Computed values

Within CCSD(T)//ωB97X-D3(BJ), the gas-phase dissociative ionization e⁻ + InCl3(NHMe2) → InCl3 + HNMe2⁺ + 2 e⁻ (remark: not checked against measurements) is found to have a thermochemical reaction threshold ΔE(0 K) of 9.86 eV. the gas-phase dissociative ionization e⁻ + W(CO)4(PMe3) → W(CO)4⁺ + PMe3 + 2 e⁻ was studied in B2GP-PLYP-D3(BJ)//ωB97X-D3(BJ) (remark: not checked against measurements), where its thermochemical reaction threshold ΔE(0 K) equals 10.76 eV. the gas-phase dissociative electron attachment e⁻ + SeH(NHtBu) → SeH + NHtBu⁻ was studied in B2GP-PLYP-D3(BJ)//ωB97X-D3(BJ) (remark: not checked against measurements), where its thermochemical reaction threshold ΔE(0 K) equals 1.49 eV. the gas-phase dissociative electron attachment e⁻ + MnCp(C2Me2)(CO) → Mn(C2Me2)(CO)⁻ + Cp (C2Me2: 2-butyne) was studied in B2GP-PLYP-D3(BJ)//ωB97X-D3(BJ) (remark: not checked against measurements; a ground state's spin is unsure; spin-contaminated), where its thermochemical reaction threshold ΔE(0 K) equals 2.73 eV.